Calculated properties

We ran r2SCAN on N on O's site with added F near the interface of amorphous SiO2 on amorphous InGaZnO4 (model 2) (3.5 Å into the amorphous InGaZnO4 from interface 1) (remark: one site in one model; the glass itself may hold the carrier; includes a wider rearrangement of the stack; an unsure charge correction; the same calculation in HSE06 missed its lab check) and found that its E(+4/+3) − E_V, with E_V of amorphous InGaZnO4 is 0.53 eV, its E(+3/+1) − E_V, with E_V of amorphous InGaZnO4 is 1.32 eV and its E(+3/-2) − E_V, with E_V of amorphous InGaZnO4 is 1.32 eV.